Simulation summary

| Compound | Case | Functional | Remark | Core-level Zn 2p3/2 binding-energy shift (relative to the substrate's own line) [eV] |
|---|---|---|---|---|
| fluorinated wurtzite ZnO(10-10), with 11.9 F per nm² | surface Zn atom (bonded to 2 O and 2 F, and to F of the adsorbate; 2.7 Å below the adsorbate-free surface's top heavy atom) beside reacted HF (split into F (on Zn) and H (on O)), coverage 0.75 per nm² | PBEsol ΔSCF on r2SCAN+rVV10 geometries | its lab check passed, but had no case like this; the surface is metastable, as it has a lower form; other products may be lower | 0.72 |